Crystal, Symmetry, Case, Theory, Remark, Result
ZnCo₂Si, P4/mmm, "(110) surface plane, 11.4 Å film", GGA-PBEsol, -, density of electronic states g(E) within roughly 0.2 eV on either side of the Fermi level 0.737 states/eV per atom
SrCaAu2Zn2, P-3m1, "(11-20) surface, 11.3 Å film", HSE, -, density of electronic states g(E) within roughly 0.2 eV on either side of the Fermi level 0.464 states/eV per atom
Ti2VSi3, Amm2, "(010) surface, 5.6 Å film", r²SCAN, -, density of electronic states g(E) within roughly 0.2 eV on either side of the Fermi level 0.688 states/eV per atom
YbPtSb, F-43m, "(110) surface, 11.5 Å film", r²SCAN+SOC, -, density of electronic states g(E) within roughly 0.2 eV on either side of the Fermi level 5.417 states/eV per atom
Ca2Mg3Au2Ga, Cm, -, OFR2, -, density of electronic states g(E) within roughly 0.2 eV on either side of the Fermi level 0.491 states/eV per atom
Cu₂Pd₆Ge, C2/m, "(100) surface plane, 8.0 Å film", r²SCAN, doubtful, density of electronic states g(E) within roughly 0.2 eV on either side of the Fermi level 0.566 states/eV per atom
ScFe4P2, P42/mnm, "(100) surface, 10.2 Å film", GGA-PBEsol, -, density of electronic states g(E) within roughly 0.2 eV on either side of the Fermi level 0.937 states/eV per atom; spin polarisation of the electronic states near the Fermi level -7.77 %; highest spin magnetic moment among all atomic sites 2.279 Bohr magnetons
Co₂GdB₂C, I4/mmm, "(100) surface plane, 3.5 Å film", GGA-PBEsol, -, density of electronic states g(E) within roughly 0.2 eV on either side of the Fermi level 0.689 states/eV per atom; spin polarisation of the electronic states near the Fermi level 13.03 %; highest spin magnetic moment among all atomic sites 6.770 Bohr magnetons
Ni₅PdFe₆, Cmmm, "(010) surface plane, 10.6 Å film", GGA-PBEsol, -, density of electronic states g(E) within roughly 0.2 eV on either side of the Fermi level 0.870 states/eV per atom; spin polarisation of the electronic states near the Fermi level -55.50 %; highest spin magnetic moment among all atomic sites 2.958 Bohr magnetons
titanium monoboride (TiB), Pnma, -, r²SCAN+rVV10, -, density of electronic states g(E) within roughly 0.2 eV on either side of the Fermi level 0.459 states/eV per atom
ZrTi2Fe3, P4/mmm, "(110) surface, 6.3 Å film", GGA-PBEsol, -, density of electronic states g(E) within roughly 0.2 eV on either side of the Fermi level 1.080 states/eV per atom; spin polarisation of the electronic states near the Fermi level -46.74 %; highest spin magnetic moment among all atomic sites 1.424 Bohr magnetons
ordered CrTa₀.₅Nb₀.₅C₂, R3̄m, "(112̄0) surface plane, 4.6 Å film", r²SCAN+rVV10, -, density of electronic states g(E) within roughly 0.2 eV on either side of the Fermi level 0.488 states/eV per atom; spin polarisation of the electronic states near the Fermi level 27.78 %; highest spin magnetic moment among all atomic sites 1.789 Bohr magnetons
Ag₃Te₂, P4̄2₁m, "(001) surface plane, 15.4 Å film", r²SCAN, -, density of electronic states g(E) within roughly 0.2 eV on either side of the Fermi level 0.700 states/eV per atom
PtZnIn, F-43m, "(110) surface, 10.9 Å film", HSE12s+SOC, "doubtful: the k-mesh, or the interpolation on it, may be too coarse", density of electronic states g(E) within roughly 0.2 eV on either side of the Fermi level 0.389 states/eV per atom
FeCo2Ni2, I4mm, "(110) surface, 5.2 Å film", GGA-PBEsol, -, density of electronic states g(E) within roughly 0.2 eV on either side of the Fermi level 1.351 states/eV per atom; spin polarisation of the electronic states near the Fermi level -69.56 %; highest spin magnetic moment among all atomic sites 2.957 Bohr magnetons
W₈Nb₂Ta, C2/m, "(100) surface plane, 7.8 Å film", r²SCAN, -, density of electronic states g(E) within roughly 0.2 eV on either side of the Fermi level 0.887 states/eV per atom
Ag₅Pd₄, I4/mmm, "(001) surface plane, 4.0 Å film", HSE12s, doubtful, density of electronic states g(E) within roughly 0.2 eV on either side of the Fermi level 0.282 states/eV per atom
AlAg₂BaSe₄, I222, "(100) surface plane, 10.4 Å film", PBEsol+D3(BJ), doubtful: a label or description may not fit the structure that was computed, density of electronic states g(E) within roughly 0.2 eV on either side of the Fermi level 0.442 states/eV per atom
Zn₄Pd₅Sc, P4/mmm, "(110) surface plane, 4.5 Å film", r²SCAN, -, density of electronic states g(E) within roughly 0.2 eV on either side of the Fermi level 0.460 states/eV per atom
InCoRhSc, F4̄3m, -, r²SCAN+rVV10, -, density of electronic states g(E) within roughly 0.2 eV on either side of the Fermi level 0.253 states/eV per atom; ⟨vF⟩ 3.745 10⁵ m/s
CuPt₃Mn, Cmcm, "(001) surface plane, 7.7 Å film", r²SCAN, not the ground state, density of electronic states g(E) within roughly 0.2 eV on either side of the Fermi level 0.629 states/eV per atom; spin polarisation of the electronic states near the Fermi level 13.14 %; highest spin magnetic moment among all atomic sites 4.355 Bohr magnetons
platinum (Pt), -, "(311) surface plane, 7.1 Å film", BEEF-vdW, -, density of electronic states g(E) within roughly 0.2 eV on either side of the Fermi level 1.891 states/eV per atom
Al₂Fe₂La₂C, C2/m, "(010) surface plane, 10.5 Å film", r²SCAN+rVV10, -, density of electronic states g(E) within roughly 0.2 eV on either side of the Fermi level 0.712 states/eV per atom
Zn₃La₂Ba, P4/mmm, "(110) surface plane, 10.7 Å film", AM05, doubtful, density of electronic states g(E) within roughly 0.2 eV on either side of the Fermi level 0.869 states/eV per atom
cuprous oxide (Cu₂O), P4₃2₁2, "(101) surface plane, 3.5 Å film", vdW-DF2, -, density of electronic states g(E) within roughly 0.2 eV on either side of the Fermi level 0.643 states/eV per atom
Yb₅Si₃, P6₃/mcm, "(101̄1) surface plane, 4.8 Å film", r²SCAN, doubtful, density of electronic states g(E) within roughly 0.2 eV on either side of the Fermi level 6.024 states/eV per atom
PdV, P4/nmm, "(001) surface plane, 17.8 Å film", HISS, -, density of electronic states g(E) within roughly 0.2 eV on either side of the Fermi level 0.784 states/eV per atom
CuAuSrGe₂, I4̄m2, "(100) surface plane, 4.3 Å film", HSEsol, -, density of electronic states g(E) within roughly 0.2 eV on either side of the Fermi level 0.542 states/eV per atom
NiNbTi, Ima2, "(010) surface plane, 12.1 Å film", optB88-vdW, -, density of electronic states g(E) within roughly 0.2 eV on either side of the Fermi level 1.180 states/eV per atom
Al₃NiRu₂, P4/mmm, "(110) surface plane, 6.3 Å film", GGA-PBEsol, -, density of electronic states g(E) within roughly 0.2 eV on either side of the Fermi level 0.757 states/eV per atom
TaNbC2, I41/amd, "(001) surface, 11.1 Å film", vdW-DF, -, density of electronic states g(E) within roughly 0.2 eV on either side of the Fermi level 0.360 states/eV per atom
ZnAgPdCa, R3m, "(112̄0) surface plane, 4.4 Å film", HSE, -, density of electronic states g(E) within roughly 0.2 eV on either side of the Fermi level 0.289 states/eV per atom